Calculated properties

crystal & space group & system & functional & electron effective mass m* [m_e] \\
\hline
ScTlSeS & P21/m & 2 + 2 superlattice & PBEsol & 0.87 \\